DFT results

crystal	symmetry	system	theory	remark	work function [eV]
NbTaCN(11-20) slab	R-3m	7.8 Å slab	DFT-r2SCAN	-	3.78
SnZrS<sub>2</sub>Se<sub>2</sub>	Cm	two-dimensional (2D) nanosheet, 2 ML	DFT (LDA)	doubtful	6.27